Computed values

- In2ScN3(010) (Immm, orthorhombic), d_slab = 4.6 Å: DFT (LDA) conduction band minimum below the vacuum level 3.92 eV
- BiAgAuSe3(010) (P21/m, monoclinic), d_slab = 8.2 Å: DFT-PBEsol conduction band minimum below the vacuum level 4.32 eV
- AlVO3(100) (P21/m, monoclinic), d_slab = 9.8 Å: hybrid DFT (HSE06) (remark: not the ground state) conduction band minimum below the vacuum level 3.55 eV
- pyrite-type PbO2(001), d_slab = 8.1 Å: DFT-PBEsol conduction band minimum below the vacuum level 7.13 eV
- CuGeAsSe(11-20) (R3m, rhombohedral), d_slab = 7.9 Å: DFT (LDA) conduction band minimum below the vacuum level 4.95 eV
- AlCuSeTe(010) (Cc, monoclinic), d_slab = 16.3 Å: WC conduction band minimum below the vacuum level 3.70 eV
- AlInSrTe4, (100)-oriented film, thickness t ≈ 12 Å (ordered-cell indices): hybrid DFT (HSE06) conduction band minimum below the vacuum level 4.13 eV
- ScAgTe2 (P-421m), (001) surface, 18.2 Å film: HISS+SOC conduction band minimum below the vacuum level 3.99 eV
- CrAlSe3 (Cmc21), sheet, 1 layer: hybrid DFT (HSE06) conduction band minimum below the vacuum level 4.89 eV
- TlAsTe2 (R3m), (11-20) surface, 6.2 Å film: HSE03 conduction band minimum below the vacuum level 4.00 eV
- CrBaO4(001) (Cmcm, orthorhombic), d_slab = 11.9 Å: DFT-PBEsol conduction band minimum below the vacuum level 4.46 eV
- HfSeTe (P21/m, monoclinic), two-dimensional crystal, thickness 1 layer: MS-PBEl conduction band minimum below the vacuum level 4.75 eV
- Bi2AcLi2K(11-20) (P-3m1, trigonal), d_slab = 7.3 Å: DFT (r2SCAN) conduction band minimum below the vacuum level 2.72 eV
- Mo3W2S2Se8, two-dimensional crystal: DFT (LDA) conduction band minimum below the vacuum level 3.98 eV
- Mg2C3(100) (C2/m, monoclinic), d_slab = 18.6 Å: DFT (r2SCAN) conduction band minimum below the vacuum level 2.98 eV
- BaO, (10-10)-oriented film, thickness ≈ 8 Å, Sr substituted for the outermost Ba: PBEsol+SOC conduction band minimum below the vacuum level 1.58 eV
- HfS2 (R-3m, rhombohedral), two-dimensional crystal, layer count 2: optB88-vdW conduction band minimum below the vacuum level 5.46 eV
- TlMgCsTe2(010) (C2/m, monoclinic), d_slab = 4.7 Å: DFT (r2SCAN) conduction band minimum below the vacuum level 1.55 eV
- Cd5SSeTe3(010) (Cm, monoclinic), d_slab = 8.9 Å: HISS conduction band minimum below the vacuum level 3.73 eV
- Cd3Mg2S5(11-20) (R-3m, rhombohedral), d_slab = 7.5 Å: PBEsol+D3(BJ) conduction band minimum below the vacuum level 4.40 eV
- AuNaSe2(010) (P21/c, monoclinic), d_slab = 4.2 Å: hybrid DFT (HSE06) conduction band minimum below the vacuum level 3.22 eV
- Mo4TiS8Se2, W on the Mo site (W_{Mo}) (site 2 of 4) in a sheet, 1 out of 8: hybrid DFT (HSE06) (remark: doubtful) conduction band minimum below the vacuum level 5.68 eV
- Sn2HfS2Se4, two-dimensional crystal: HISS conduction band minimum below the vacuum level 5.31 eV
- MnGeCl4 (C2/m, monoclinic), two-dimensional crystal, thickness 1 layer: hybrid DFT (HSE06) conduction band minimum below the vacuum level 3.31 eV